Formula  Space group  System  Functional  Result
Mg<sub>2</sub>TiO<sub>4</sub>  Imma, #74  -  TASK  calculated bandgap 4.41 eV
Ga<sub>5</sub>AlB<sub>2</sub>N<sub>8</sub>  P3m1, #156  pressurized to 12 GPa  AM05  calculated lowest direct bandgap 3.051 eV